Simulation summary

Q: What does DFT-PBEsol give for Cd4S3Se (P3m1, trigonal)?
A: The shear modulus (Hill average) is 16.88 GPa, the Young's modulus (Hill average) is 46.24 GPa, the elastic constant C11 is 83.44 GPa, the elastic constant C12 is 50.37 GPa and the elastic constant C13 is 42.90 GPa.

Q: What does PET-OMAD-S+D3(BJ) (machine-learned potential) give for BiSb3Se3Te3 (R3m, rhombohedral)?
A: The volume is 27.6 Å³ per atom.

Q: What does DFT (LDA) give for the lead tin iodide Pb2SnI6 (P3m1, trigonal) (+4.5% (0001) biaxial strain, out-of-plane dimension fixed)?
A: The mean electron mass is 0.39 electron masses.

Task: estimate the DFT-PBEsol result for the bismuth antimonide BiSb (R3m, rhombohedral) (uniaxial strain ∥ [0001]: +3%).
Answer: lowest optical phonon at the zone centre (negative if imaginary) 96.21 cm⁻¹